First-principles data

r2SCAN-D4/SMD//B3LYP-D4 predicts that the Si–O bond-breaking reaction of the HF2⁻ anion with the silylated oxide or low-κ film model cluster Si(OH)3-OSi(CH3)3 in water (associative pathway, 3 additional explicit waters, etchant concentration 1 mol/L) (remark: this method missed its lab check; in ωB97M-V/SMD it lies below a neighboring minimum, so is no barrier from that side) has a ΔG‡(TS2) with respect to the separated reactants for Si–O bond scission at 25 °C of 34.8 kJ mol⁻¹. ωB97M-V/SMD//B3LYP-D4 gives the aqueous Si-O bond cleavage of Si(OH)2F-OH by HF plus H3PO4 (3 additional explicit water molecules, 1 M preassociated etchant, associative pathway) (remark: this method missed its lab check; in ωB97M-V/SMD it lies below a neighboring minimum, so is no barrier from that side) a free energy of the hydrogen-transfer transition state TS2 with respect to the isolated reactants at 25 °C of 24.1 kJ mol⁻¹. PBE0-D3(BJ)/SMD//B3LYP-D4 predicts that the Si–Ge bond-breaking reaction of the SiGe model cluster Si(GeH3)(OH)2-GeH3 with HF and HCl in water (3 additional explicit water molecules, 1 M preassociated etchant, associative pathway) (remark: this method missed its lab check; in ωB97M-V/SMD it lies below a neighboring minimum, so is no barrier from that side) has a Gibbs free energy change from the isolated reactants to the second transition state (involving 2 H transfers) at 25 °C of 58.1 kJ mol⁻¹ and a free energy of TS4 (2 hydrogen transfers) relative to the isolated reactants at 25 °C of 54.8 kJ mol⁻¹. ωB97M-V/C-PCM//B3LYP-D4 gives oxidation by aqueous HO2⁻ of the Si–H bond in silicon modeled as a Si(SiH3)3–H cluster (no additional explicit water molecules, 1 M etchant, stepwise oxidation) (remark: this method missed its lab check; probably too high, as this functional overestimates saddles with a long O-O bond; with so few waters the separated reactants lie too high, so the etchant seems too reactive) a Gibbs free energy of TS2 (H–O bond formation, Si–H and O–O bond cleavage) relative to the separated reactants at 25 °C of 44.6 kJ mol⁻¹. r2SCAN-D4/SMD//B3LYP-D4 gives aqueous Si-P hydrolysis of the model cluster SiF3-PH2 (representing phosphorus-doped Si) (model with 3 extra explicit waters, reacting associatively in pure water) (remark: this method missed its lab check; in ωB97M-V/SMD it lies below a neighboring minimum, so is no barrier from that side) a free energy of the hydrogen-transfer transition state TS2 with respect to the isolated reactants at 25 °C of 0.5 kJ mol⁻¹. ωB97M-V/SMD//B3LYP-D4 predicts that the aqueous reaction of HF with B(OH)2-OSi(OH)3 (a model cluster for borosilicate glass) that breaks the B–O bond (associative pathway, 2 additional explicit waters, etchant concentration 1 mol/L) (remark: this method missed its lab check; in ωB97M-V/SMD it lies below a neighboring minimum, so is no barrier from that side) has a free energy of the hydrogen-transfer transition state TS2 with respect to the isolated reactants at 25 °C of 33.4 kJ mol⁻¹. LC-ωPBE-D3(BJ)/SMD//B3LYP-D4 gives the Al-P hydrolysis step in acidic wet etching of AlP (modeled by the AlCl2(H2O)-PH2 cluster) with aqueous H3O⁺ (microsolvated by 3 additional H2O, c(etchant) = 1 mol/L, bond hydrolysis) (remark: this method missed its lab check; the vibrations don't confirm a saddle; includes the metal's uptake of water; the metal may hold too few waters) a ΔG‡(TS2) with respect to the separated reactants for Al–P bond scission at 25 °C of -63.7 kJ mol⁻¹. LC-ωPBE-D3(BJ)/SMD//B3LYP-D4 predicts that Si nitride Si-N bond cleavage by OH⁻ (Si(NH2)3-NH2 cluster, aqueous phase) (associative pathway, 2 additional explicit waters, etchant concentration 1 mol/L) (remark: this method missed its lab check; in ωB97M-V/SMD it lies below a neighboring minimum, so is no barrier from that side) has a free energy of the hydrogen-transfer transition state TS2 with respect to the isolated reactants at 25 °C of 42.7 kJ mol⁻¹.